According to DFT (LDA), ordered W0.5Mo0.5SeTe [P3m1, #156] has a volume of 21.7 Å^3/atom.